{"compound": "Al3Fe4", "space_group": "I4/mmm", "method": "r²SCAN with spin-orbit coupling in second variation", "r2SCAN orbital moment on the atom with the largest magnetic moment [Bohr magnetons]": 0.051}